Calculated properties

the gas-phase reaction RhCl(PF3)2 + H2 → RhH(PF3)2 + HCl | PBE0-D3(BJ) (remark: not checked against measurements) | ΔH_298K for the reaction: 84.6 kJ/mol | ΔS(298 K, 1 bar) for the reaction: 30 J/(mol K)
zinc-blende BP (space group F-43m), vacancy on P's site, charge +1 | PBEsol (remark: from a small supercell, whose images affect the defect strongly; a lower structure may have been missed; this charge state may not be the stable one) | vacancy–B distance (4 nearest B atoms): 2.10 Å